formula	symmetry	case	theory	net spin on the atom (in its Voronoi cell) [electrons]
diamond cubic Si	Fd-3m	Cl on Si's site, charge +2, spin 1/2, about C2v symmetry, nucleus: Si with 4 Si at 2.35 to 2.37 Å, 3.54 Å from the atom with the most spin, mean of 4 alike	DD-PBE0 on HSE06 geometries	0.011